Simulation summary

## tetragonal As2 In4 P1 Sb1 in No. 82, C$_{\mathrm{As}}$ (site 2 of 2), 1-in-8 replacement
hybrid DFT (HSE06) results
substitution energy: 4.10 eV

## RhGe4 in P3121, (10-10) surface, 14.3 Å film
r2SCAN+rVV10 results
surface energy: 1.30 J/m²